DFT results

crystal & case & functional & solute-to-nearest-W distance for the S solute [Å] & atoms-in-molecules (AIM) charge of the S solute atom [e] & volume of the Voronoi polyhedron around the S solute [Å³] \\
\hline
S-doped Σ3 (111)[1$\bar{1}$0] symmetric tilt grain boundary in bcc W & most stable site, one solute atom per 0.70 nm² & r2SCAN & 2.23 & -1.25 & 13.1 \\